formula; space group; system; functional; remark; surface energy [J/m²]
LiZrPtGa; F-43m, cubic; (110) facet, d_slab = 6.7 Å; BEEF-vdW; doubtful: it includes the strain energy of another functional's geometry; 1.63
ordered In0.25Al0.75P0.75Sb0.25; R3m, rhombohedral; (11-20) facet, d_slab = 8.1 Å; HSE06; -; 0.68